DFT results

According to r2SCAN, Cl on Cu's site in Cu [Fm-3m] (108-site supercell) (remark: so small an offset may be numerical) has a displacement of Cl off the lattice site of 0.04 Å.